Calculated properties

LDA gives the (10-11) surface of ScCo6Ge4Si2 in P6/mmm (11.2 Å film) a work function Φ of 4.93 eV. r²SCAN gives a (10-10) slab of InBiO2 in P63/mmc, No. 194 (8.7 Å film) (remark: doubtful) a work function Φ of 4.21 eV. r²SCAN predicts that a (110)-oriented film of NiCu4 (about 8 Å thick ({210} on the underlying cubic axes)) has a work function Φ of 4.45 eV. GGA-PBEsol predicts that a (11-20) slab of BaAgZn2 in R3m, No. 160 (9.0 Å film) has a work function Φ of 3.17 eV. GGA-PBEsol predicts that a (110) slab of YZrCo2 in P4/mmm, No. 123 (9.0 Å film) has a work function Φ of 3.62 eV. GGA-PBEsol predicts that a (100) slab of CaIr2SiGe in P4/nmm, No. 129 (4.1 Å film) has a work function Φ of 4.12 eV. vdW-DF-cx predicts that a (100) slab of HfCuGe2 in P4/nmm, No. 129 (3.8 Å film) has a work function Φ of 4.41 eV. GGA-PBEsol predicts that the (11-20) surface of SrIr2CuGa4 in R-3m (10.6 Å film) has a work function Φ of 4.14 eV. HSE gives a (101) slab of Ca4AuZn in P4/mmm, No. 123 (10.5 Å film) a work function Φ of 2.75 eV. vdW-DF-cx predicts that a (110)-oriented film of lanthanum aluminum germanide (LaAlGe) (about 8 Å thick, with Ga for the outermost Al) has a work function Φ of 3.33 eV. GGA-PBEsol gives the (10-10) surface of Ca2CuAl3 in P63/mmc (9.7 Å film) a work function Φ of 2.98 eV. HISS gives a (110) slab of Sc5Ru4Rh in P4/mmm, No. 123 (6.7 Å film) a work function Φ of 4.26 eV. SG4 predicts that the (10-10) surface of Ta2CoAl3 in P63/mmc (13.2 Å film) has a work function Φ of 4.02 eV. HSE predicts that a (10-10) slab of Zr2V3Pt in P63/mmc, No. 194 (4.4 Å film) has a work function Φ of 3.39 eV. WC gives a (0001) slab of Ti3Mo2 in R-3m, No. 166 (13.7 Å film) a work function Φ of 3.15 eV. LDA predicts that a (10-10) slab of La3BiSe2 in P-3m1, No. 164 (15.2 Å film) has a work function Φ of 3.29 eV.